compound, system, theory, remark, binding energy (positive if they attract) (La_Hf(0) + La_Hf(0) → La_Hf–La_Hf(0)) [eV]
baddeleyite-type HfO2, La-La pair (LaHf–LaHf), r²SCAN, the host may rearrange around La_Hf–La_Hf(0), 0.50